Computed values

Al4Cu3 (11-20) surface [R3m], t_film = 6.8 Å; PBEsol; surface energy: 1.28 J/m2